| formula | symmetry | functional | magnetic moment per atom [μ_B/atom] |
|---|---|---|---|
| Ba1 La1 O6 Ta1 V1 | P1, No. 1 | r2SCAN meta-GGA | 0.00 |